post-reactive complex for RuOF4 + Al(C2H5)3 → RuO(C2H5)F3 + Al(C2H5)2F (ligand exchange, gas phase), spin-zero state; ωB97X-D3(BJ); r_Al–F (bond formed during the reaction) 1.80 Å; Mayer bond order (MBO) of the Al–F bond created during the reaction 0.57